HISS predicts that orthorhombic Cu4 Nb1 Ti1 (Immm) has a computed bandgap energy of 0.00 eV. DFT-LDA predicts that orthorhombic Co1 Pt1 W2 (Pmm2) has a computed bandgap energy of 0.00 eV. DFT (PBEsol) gives tetragonal In1 Sc2 Zn1 (P4/mmm) ([100], [001] shear strain component = +6.75%) a computed bandgap energy of 0.00 eV. vdW-DF predicts that hexagonal Pd1 Sr1 Zn1 (P-6m2) has a computed bandgap energy of 0.00 eV. HSE06 hybrid DFT gives tetragonal In2 Mg1 Se4 (I-4) a computed bandgap energy of 2.34 eV. LC-ωPBE predicts that Sn3STe2 (Cm) has a computed bandgap energy of 3.65 eV. evGW@r²SCAN predicts that rhombohedral As1 Rb1 Te2 (R3m) has a computed bandgap energy of 1.44 eV. HISS predicts that tetragonal HfO₂ (+1.2% (100) biaxial strain) has a computed bandgap energy of 7.10 eV. As measured, unstrained HfO2 (amorphous) has a band gap of 5.7 eV (electron energy loss spectroscopy). DD-RSH-CAM predicts that tetragonal As1 Cd2 I1 (I-42d) has a computed bandgap energy of 1.74 eV. HSE06 hybrid DFT gives cubic Rh1 Sc1 Zn4 (F-43m) a computed bandgap energy of 0.51 eV. SOGGA gives tetragonal Cl4 O1 W1 (I4) (-1% (001) biaxial strain) a computed bandgap energy of 1.89 eV. DFT (PBEsol) predicts that rhombohedral ordered In₀.₅Ga₀.₅P₀.₅As₀.₅ (R3m) has a computed bandgap energy of 0.00 eV.